DFT results

* SrAgSi3 [I4mm], +2.4% biaxial strain in the (110) plane: DFT-LDA density of electronic states g(E) within roughly 0.2 eV on either side of the Fermi level 0.240 states/eV per atom
* chalcopyrite copper aluminum ditelluride: r2SCAN meta-GGA cell volume per atom 27 Å³ per atom
* Rb<sub>4</sub>AuBr<sub>3</sub> (rubidium gold bromide) [#65]: vdW-DF-cx min. optical phonon freq. at Γ (imag. as negative) 22.49 cm^-1
* Ni<sub>2</sub>GeSb [#187]: BLYP cell volume per atom 17 Å³ per atom
* TiTa2W5 [I4/mmm]: DFT-LDA density of electronic states g(E) within roughly 0.2 eV on either side of the Fermi level 0.809 states/eV per atom
* Ba<sub>2</sub>NI [#166]: r2SCAN meta-GGA min. optical phonon freq. at Γ (imag. as negative) 51.91 cm^-1
* intermetallic LaAu<sub>2</sub>Ga<sub>2</sub> [#139]: SOGGA E<sub>f</sub> -0.7 eV/atom
* Be<sub>3</sub>SO<sub>2</sub> [#36]: GGA-PBEsol polycrystalline transverse sound velocity 6.002 km s⁻¹, Debye characteristic temperature from elastic data 954.6 K
* MoAl2Cu [P4/mmm]: GGA-PBEsol (remark: without LO-TO splitting) highest Γ-point phonon frequency 306 cm^-1
* ordered Mg<sub>0.6</sub>Zn<sub>0.4</sub>Se [#166]: r2SCAN meta-GGA CBM effective mass 0.25 m_0
* LaAlSi (lanthanum aluminum silicide) [#187], in the LaAlGe lattice: DFT-LDA calculated E<sub>g</sub> 0.0 eV
* intermetallic YPtAuAg [#119]: HSE06 hybrid DFT density of electronic states g(E) within roughly 0.2 eV on either side of the Fermi level 0.324 states/eV per atom, mean magnitude of the group velocity on the Fermi surface 6.597 10⁵ m/s, Voigt–Reuss–Hill shear modulus 38.28 GPa, Hill Young's modulus E<sub>H</sub> 103.8 GPa, elastic tensor component C<sub>11</sub> 146.1 GPa, elastic tensor component C<sub>12</sub> 89.57 GPa
* NaLiMgCl<sub>4</sub> (sodium lithium magnesium chloride) [#10]: r2SCAN meta-GGA E<sub>f</sub> -2.1 eV/atom
* ordered InAs<sub>0.8</sub>Sb<sub>0.2</sub> [#160]: GAM min. optical phonon freq. at Γ (imag. as negative) 26.73 cm^-1
* Na<sub>2</sub>HgTe<sub>2</sub> (sodium mercury telluride) [#139]: N12 cell volume per atom 37 Å³ per atom
* ordered Hf<sub>0.5</sub>Zr<sub>0.5</sub>Mo<sub>2</sub> [#216]: r2SCAN meta-GGA E<sub>f</sub> -0.2 eV/atom